Calculated properties

monoclinic HfO2(-111), bare before 10.7 nm⁻² of HBr was added, recoil ejection of H3O from the surface, outward-normal kick to the whole H3O, not covalently bound, O 1.57 Å below the topmost atom, 1.31 nm² surface cell at 0 K; r2SCAN molecular dynamics (remark: not checked against measurements); outward E_kin of H3O after escape (estimate for 6.125 eV recoil) 0.20 eV; outward E_kin of H3O after escape (estimate for 6.532 eV recoil) 0.53 eV; outward E_kin of H3O after escape (estimate for 7.975 eV recoil) 1.89 eV